Simulation summary

Within RPBE//r2SCAN+rVV10, the etch step (*O)Si(OH)3 + H2O(g) + NH3(g) → *OH + NH3(g) + Si(OH)4(g) (H2O breaking the last Si-O back bond, with NH3 as the proton's relay; once the site has reacted with 2 H2O) on amorphous SiO₂ with a surface OH density of 4.1 nm⁻² (initial d(Si-O) = 1.60, 1.61, 1.63, 1.64 Å at the reacting Si, 1.63 Å bond broken, cell area 1.45 nm²) (remark: r2SCAN+rVV10 missed its lab check on barriers; a higher saddle may lie on the way; one patch of a glass that a learned potential made; one site of one small amorphous model; the reference surface relaxed to a lower form; the surface is metastable, as it has a lower form) is found to have an E_act (adsorbed reactants → TS) of 1.28 eV, an E_TS (relative to separated reactants) of 0.52 eV, a reverse activation energy from an intermediate of 1.20 eV and an overall E_a (max. rise from any state to a later one, incl. desorption) of 1.28 eV.